DFT results

Compound; Symmetry; Method; Volume [Å^3/atom]
AlIn5As2P4; Pmm2; DFT (r2SCAN); 25.6